According to HSE06 on r2SCAN geometries, a Ga atom (bonded to 4 O at 1.85 to 1.93 Å) in amorphous InGaZnO4 cooled from the melt at 3 K/ps (pristine structure from quench run 2) (remark: such values missed their lab check; a learned potential made the glass) has a ⁷¹Ga C_Q of 34.2 MHz.